Calculated properties

Al2GaB3N3As3 [No. 189]; optB88-vdW; electron effective mass: 0.28 electron masses
Se2S [No. 5]; PBE+D3(BJ); electron effective mass: 0.19 electron masses
AlIn3BP5 [No. 8]; PBE; electron effective mass: 0.32 electron masses
Cd4ZnS3Se2 [No. 44]; LDA; electron effective mass: 0.08 electron masses
Zn2SnSiN4 [No. 7]; revTPSS; electron effective mass: 0.18 electron masses
NaLiCa2H2Si2O8 [P1]; PBEsol; electron effective mass: 0.47 electron masses
In3GaSe4 [No. 6], 2D slab, 2 layers; PBE+D3(BJ); electron effective mass: 0.15 electron masses
Li4GeS3O [No. 36]; rSCAN; electron effective mass: 0.79 electron masses